First-principles data

| formula | space group | case | functional | percentage ratio of third-order to harmonic forces under classical thermal sampling | percentage contribution of four-phonon processes to the scattering of heat-carrying phonons | coherence contribution to lattice thermal conductivity in percent |
|---|---|---|---|---|---|---|
| YBiTe₃ | R3m | at 300 K | r²SCAN+rVV10 | 20 | 7 | 2 |
| MnP₂S₆ | C2 | at 300 K | r²SCAN+rVV10 | 16 | 6 | 1 |
| ordered InSb₀.₇₅As₀.₂₅ | P4̄3m | at 600 K | r²SCAN+rVV10 | 26 | 33 | 3 |
| Sr3CaSn4O12 | Pm | at 300 K | DFT (r2SCAN) | 15 | 11 | 12 |